At the RPBE on rescaled r2SCAN geometries level, the defect pair of platinum and off-center carbon, each replacing one nickel atom, in NiSi (nickel silicide) in Pnma (structure type: MnP, supercell size: 96 sites) (remark: not checked against measurements; may include binding to the vacancy beside C; the interaction reaches far, so further shells and periodic images may matter; only an order of magnitude, with no vibrational entropy) shows an equilibrium log₁₀[c_pair/(c1 c2)] in dilute solution at 100 °C (c1 and c2 for unpaired atoms, all concentrations per host atom) of 3.8 and an equilibrium log₁₀[c_pair/(c1 c2)] in dilute solution at 400 °C (c1 and c2 for unpaired atoms, all concentrations per host atom) of 2.3.
According to PBEsol on rescaled r2SCAN geometries, the interstitial-substitutional B-F pair, with F replacing Mo and displaced from the ideal lattice site, in Mo in Im-3m (periodic simulation cell of 108 sites) (remark: not checked against measurements; may include binding to the vacancy beside F; the interaction reaches far, so further shells and periodic images may matter; only an order of magnitude, with no vibrational entropy) has an equilibrium log₁₀[c_pair/(c1 c2)] in dilute solution at 100 °C (c1 and c2 for unpaired atoms, all concentrations per host atom) of 26.8 and an equilibrium log₁₀[c_pair/(c1 c2)] in dilute solution at 400 °C (c1 and c2 for unpaired atoms, all concentrations per host atom) of 14.8.